* BaInVF6 (P3m1): HSE computed largest spacing between adjacent energy levels near the Fermi level 3.179 eV, computed E_LUMO − E_HOMO 3.179 eV, maximum atom-resolved spin moment 1.650 Bohr magnetons
* NaIn2BiI6 (R3), neutral sodium antisite on the indium site (Na_In) (site 1 of 2), supercell of 30 atoms: HSE computed largest spacing between adjacent energy levels near the Fermi level 2.579 eV, computed E_LUMO − E_HOMO 2.579 eV
* hexagonal LaH3O3, neutral oxygen vacancy (V_O), supercell of 28 atoms: r2SCANh computed largest spacing between adjacent energy levels near the Fermi level 4.718 eV, computed E_LUMO − E_HOMO 4.718 eV
* GeAs2Te4 (R-3m), substitutional silicon impurity at the germanium site (Si_Ge), substitution level 1/4: r2SCAN+rVV10 computed largest spacing between adjacent energy levels near the Fermi level 0.247 eV, computed E_LUMO − E_HOMO 0.247 eV
* CdZn5Se3Te3 (Cm): DD-RSH-CAM computed largest spacing between adjacent energy levels near the Fermi level 2.361 eV, computed E_LUMO − E_HOMO 2.361 eV
* In4Ga3AlP8 (Pm), neutral phosphorus vacancy (V_P) (site 4 of 8), supercell of 32 atoms: MS1 computed largest spacing between adjacent energy levels near the Fermi level 0.420 eV, computed E_LUMO − E_HOMO 0.000 eV
* CdIn2O4 (I41/amd), substitutional tin impurity at the cadmium site (Sn_Cd), substitution level 1/4: TASK computed largest spacing between adjacent energy levels near the Fermi level 1.355 eV, computed E_LUMO − E_HOMO 0.706 eV
* CdGaNO (Pca21): MN12-SX computed largest spacing between adjacent energy levels near the Fermi level 1.603 eV, computed E_LUMO − E_HOMO 1.603 eV
* Al5B20C2N23 (P1), distant dopant pair: B3PW91 (remark: doubtful: the moment doesn't fit the electron count, so bands are partly filled on this k-mesh) computed largest spacing between adjacent energy levels near the Fermi level 3.046 eV, computed E_LUMO − E_HOMO 0.000 eV, total spin moment ms of the cell 1 Bohr magnetons, maximum atom-resolved spin moment 0.332 Bohr magnetons
* BaPt4As6 (C2/c), substitutional silicon impurity at the arsenic site (Si_As) (site 1 of 3), x_Si = 4.17%: SCAN computed largest spacing between adjacent energy levels near the Fermi level 0.264 eV, computed E_LUMO − E_HOMO 0.000 eV
* In2GaAl4P7 (Imm2), neutral indium vacancy (V_In), supercell of 28 atoms: HSE (remark: doubtful: the moment doesn't fit the electron count, so bands are partly filled on this k-mesh) computed largest spacing between adjacent energy levels near the Fermi level 1.098 eV, computed E_LUMO − E_HOMO 0.000 eV, total spin moment ms of the cell 2 Bohr magnetons, maximum atom-resolved spin moment 0.478 Bohr magnetons
* SnSi5N8 (Pm): evGW0@PBEsol computed largest spacing between adjacent energy levels near the Fermi level 4.967 eV, computed E_LUMO − E_HOMO 4.967 eV
* Hf3ZrS5Se3 (P3m1): HSE06+D3(BJ) computed largest spacing between adjacent energy levels near the Fermi level 0.768 eV, computed E_LUMO − E_HOMO 0.768 eV
* In7GaP6As2 (Pm): MS0 computed largest spacing between adjacent energy levels near the Fermi level 0.761 eV, computed E_LUMO − E_HOMO 0.761 eV
* Ba3NiO4 (R-3c): DD-r2SCANH computed largest spacing between adjacent energy levels near the Fermi level 4.109 eV, computed E_LUMO − E_HOMO 4.109 eV, maximum atom-resolved spin moment 1.573 Bohr magnetons
* Cd7HgS7Se (R3m), neutral selenium antisite on the sulfur site (Se_S) (site 6 of 7), supercell of 48 atoms: HISS+SOC computed largest spacing between adjacent energy levels near the Fermi level 1.310 eV, computed E_LUMO − E_HOMO 1.310 eV
* AuAgF6 (P312): r²SCAN computed largest spacing between adjacent energy levels near the Fermi level 0.791 eV, computed E_LUMO − E_HOMO 0.791 eV
* hexagonal La2O2S, substitutional arsenic impurity at the sulfur site (As_S), +3% equibiaxial strain parallel to (0001), As doping level 25%: HSE computed largest spacing between adjacent energy levels near the Fermi level 1.891 eV, computed E_LUMO − E_HOMO 0.705 eV, total spin moment ms of the cell 1 Bohr magnetons, maximum atom-resolved spin moment 0.348 Bohr magnetons
* Na2ZrF6 (P-31m), neutral zirconium self-interstitial (Zr_i), supercell of 27 atoms: HSE computed largest spacing between adjacent energy levels near the Fermi level 5.837 eV, computed E_LUMO − E_HOMO 1.109 eV, total spin moment ms of the cell 2 Bohr magnetons, maximum atom-resolved spin moment 0.670 Bohr magnetons
* YVO4 (I41/amd): HSE computed largest spacing between adjacent energy levels near the Fermi level 4.449 eV, computed E_LUMO − E_HOMO 4.449 eV; vs measured: band gap 3.5 eV
* CoC6N6H3 (P-31m), neutral H vacancy, 32-atom cell: HSE computed largest spacing between adjacent energy levels near the Fermi level 5.367 eV, computed E_LUMO − E_HOMO 0.526 eV, total spin moment ms of the cell 1 Bohr magnetons
* Na3Ba3SbBi2 (P31m): DD-RSH-CAM computed largest spacing between adjacent energy levels near the Fermi level 1.167 eV, computed E_LUMO − E_HOMO 1.167 eV
* BaAg2SiSTe3 (P1), substitutional bismuth impurity at the tellurium site (Bi_Te) (site 3 of 3), x_Bi = 16.7%: mBEEF computed largest spacing between adjacent energy levels near the Fermi level 0.551 eV, computed E_LUMO − E_HOMO 0.000 eV
* alpha-YSF, substitutional arsenic impurity at the sulfur site (As_S), substitution level 1/8: HSE computed largest spacing between adjacent energy levels near the Fermi level 0.894 eV, computed E_LUMO − E_HOMO 0.894 eV, total spin moment ms of the cell 1 Bohr magnetons, maximum atom-resolved spin moment 0.510 Bohr magnetons